With r2SCAN, we obtain for Zr(Ca) in Ag2Ca (Imma, no. 74) (1 in every 8 substituted) (remark: doubtful) a substitution energy E_sub of 1.8 eV.
With MACE-MPA-0 (machine-learned potential), we obtain for Fe substituting for Ti in HfTiInN (P-3m1) (1 in 8) a substitution energy E_sub of 2.7 eV.
Calculations on Bi(Sc) (14-fold site) in Sc3GeN (Cmcm, no. 63) (1 in every 18 substituted) with r2SCAN yield a substitution energy E_sub of 3.3 eV.
With MS1, we obtain for Mo(V) in V2Ti2GeSi (P4mm, no. 99) (1 in every 8 substituted) (remark: doubtful: it includes the strain energy of another functional's geometry) a substitution energy E_sub of 0.3 eV.
Calculations on Si(Ga) (site 1 of 2) in Ga2FeRu4Mn (P4/mmm, no. 123) (1 in every 8 substituted) with SevenNet-l3i5 (machine-learned potential) yield a substitution energy E_sub of -0.9 eV.
Calculations on Cd substituting for Zn in CuZnAs (F-43m) (1 in 8) with HSE06 yield a substitution energy E_sub of 0.3 eV.
Calculations on Mn substituting for Ti (site 1 of 2) in Ti2Ir2Co2GaAl (P-4m2) (1 in 8) with SevenNet-l3i5 (machine-learned potential) (remark: doubtful: it relaxed to a cell whose proportions differ from the given one's by over 8%) yield a substitution energy E_sub of 1.1 eV.
With r2SCAN, we obtain for Ir(Sr) in tetragonal TiSrO3 (I4/mcm, no. 140) (1 in every 8 substituted) a substitution energy E_sub of 10.8 eV.
With LDA, we obtain for Si(As) (site 2 of 2) in In4P2AsSb (Cm, no. 8) (1 in every 4 substituted) (remark: doubtful: it includes the strain energy of another functional's geometry) a substitution energy E_sub of 1.3 eV.
Calculations on P substituting for As (site 6 of 6) in InAl2As3 (P1) (1 in 12) with r2SCAN yield a substitution energy E_sub of -0.1 eV.
Calculations on Zn substituting for In in MgSc2In (Cmcm) (1 in 12) with PET-MAD-S 1.6 (machine-learned potential) yield a substitution energy E_sub of 0.6 eV.
Calculations on Sn(Bi) (site 2 of 2) in ZrBi2CaO6 (R3, no. 146) (1 in every 8 substituted) with LDA (remark: doubtful: it includes the strain energy of another functional's geometry) yield a substitution energy E_sub of 0.3 eV.
Calculations on Cs substituting for Rb (site 1 of 3) in Rb3KAu2Sb2 (Pm) (1 in 12) with HSE06 yield a substitution energy E_sub of 0.0 eV.
With SevenNet-0 (machine-learned potential), we obtain for Br(Se) in Sn4SeTe3 (Cmmm, no. 65) (1 in every 4 substituted) a substitution energy E_sub of -0.4 eV.
With r2SCAN+SOC, we obtain for Bi(Sn) (site 1 of 2) in Si2GeSn (R3m, no. 160) (1 in every 8 substituted) (remark: doubtful: it includes the strain energy of another functional's geometry) a substitution energy E_sub of 1.4 eV.
Calculations on S substituting for As (site 3 of 4) in In3Al3N2As4 (P3m1) (1 in 12) with r2SCAN+SOC (remark: doubtful: it includes the strain energy of another functional's geometry) yield a substitution energy E_sub of -0.8 eV.